Computed values

Within r²SCAN, AgCu2GaS4 [Pmn21, #31] is found to have a unit-cell edge length a of 7.612 angstrom, a unit-cell parameter b of 6.409 angstrom and a lattice parameter c of 6.317 angstrom. Within PBEsol, a two-dimensional structure of ordered Sb2S0.5Te2.5 is found to have a unit-cell edge length a of 4.176 angstrom, a unit-cell parameter b of 7.223 angstrom and a thickness d from the bottommost to the topmost atom of 7.450 angstrom. AuSn4Sb2 [C2/m, #12] was studied in r²SCAN, where its unit-cell edge length a equals 12.89 angstrom, its unit-cell parameter b equals 4.260 angstrom, its lattice parameter c equals 7.930 angstrom, its density equals 7.419 g/cm3, its average nearest-neighbor distance equals 2.800 angstrom and its angle β between the conventional lattice vectors a and c equals 109.8 °. Within r2SCAN+D3(BJ), a bromine dopant on a tellurium site (site 3 of 4) in ordered W0.75Mo0.25SeTe [Pm, #6] (12.5% Br doping) is found to have a unit-cell edge length a of 6.073 angstrom, a unit-cell parameter b of 3.397 angstrom, a lattice parameter c of 13.86 angstrom, a mean distance between the dopant and its 3 nearest neighbours of 2.596 angstrom and a change in average atomic volume of -0.962 %. An oxygen dopant on a fluorine site in lithium fluoride [I4/mmm, #139] (doped with 12.5% oxygen and biaxially strained by -1.6% in the (001) plane) was studied in PBEsol, where its unit-cell edge length a equals 2.785 angstrom, its lattice parameter c equals 4.077 angstrom and its change in average atomic volume equals 0.680 %. A scandium dopant on a molybdenum site in hexagonal molybdenum ditelluride (on 1 of 8 sublattice sites) was studied in r2SCAN+rVV10, where its unit-cell edge length a equals 3.594 angstrom, its lattice parameter c equals 14.11 angstrom, its mean distance between the dopant and its 6 nearest neighbours equals 2.836 angstrom and its change in average atomic volume equals 2.477 %. Within r²SCAN, a gold dopant on a nickel site in TiNiAg [I4mm, #107] (on 1 of 9 sublattice sites) is found to have a unit-cell edge length a of 3.202 angstrom, a lattice parameter c of 8.643 angstrom, a mean distance between the dopant and its 9 nearest neighbours of 2.734 angstrom and a change in average atomic volume of 2.007 %. A cesium dopant on a barium site in BaI2O6 [C2/c, #15] (on 1 of 4 sublattice sites) was studied in r²SCAN, where its unit-cell edge length a equals 12.98 angstrom, its unit-cell parameter b equals 7.716 angstrom, its lattice parameter c equals 8.534 angstrom, its mean distance between the dopant and its 10 nearest neighbours equals 3.135 angstrom and its change in average atomic volume equals -0.238 %. Within r²SCAN, Sr3AlO [Pm-3m, #221] is found to have a unit-cell edge length a of 5.175 angstrom. Within HSE06, La4N2O3 [C2/m, #12] is found to have a unit-cell edge length a of 12.19 angstrom, a unit-cell parameter b of 3.685 angstrom, a lattice parameter c of 9.379 angstrom, a density of 6.056 g/cm3, an average nearest-neighbor distance of 2.398 angstrom and an angle β between the conventional lattice vectors a and c of 124.7 °. An iodine dopant on a tellurium site (3-fold site) in Cs2BaCd2Te4 [P-1, #2] (on 1 of 12 sublattice sites) was studied in r²SCAN, where its unit-cell edge length a equals 4.952 angstrom, its unit-cell parameter b equals 9.165 angstrom, its lattice parameter c equals 9.486 angstrom, its mean distance between the dopant and its 3 nearest neighbours equals 3.272 angstrom and its change in average atomic volume equals 1.792 %. Within r²SCAN, Cd2OS [Cmc21, #36] is found to have a unit-cell edge length a of 3.659 angstrom, a unit-cell parameter b of 13.64 angstrom and a lattice parameter c of 6.089 angstrom. Ge substituting for Ga in TiCoPdGa [I-4m2] (1 in 8) was studied in r²SCAN, where its unit-cell edge length a equals 3.893 angstrom, its lattice parameter c equals 7.092 angstrom, its mean distance between the dopant and its 12 nearest neighbours equals 2.674 angstrom and its change in average atomic volume equals 0.085 %. A vanadium dopant on a platinum site in 1T-platinum disulfide (25% V doping) was studied in r2SCAN+D3(BJ), where its unit-cell edge length a equals 3.519 angstrom, its mean distance between the dopant and its 6 nearest neighbours equals 2.395 angstrom and its change in average atomic volume equals -1.857 %. Within r²SCAN, a lead dopant on an aluminum site (site 2 of 2) in aluminum telluride [Cc, #9] (on 1 of 24 sublattice sites) is found to have a unit-cell edge length a of 7.344 angstrom, a unit-cell parameter b of 12.94 angstrom, a lattice parameter c of 7.302 angstrom, a mean distance between the dopant and its 4 nearest neighbours of 3.006 angstrom and a change in average atomic volume of 1.303 %. Within PBEsol, a rhodium dopant on a titanium site in ramsdellite titanium dioxide [Pnma, #62] (on 1 of 8 sublattice sites) is found to have a unit-cell edge length a of 9.460 angstrom, a unit-cell parameter b of 2.954 angstrom, a lattice parameter c of 4.857 angstrom, a mean distance between the dopant and its 6 nearest neighbours of 1.983 angstrom and a change in average atomic volume of 0.214 %.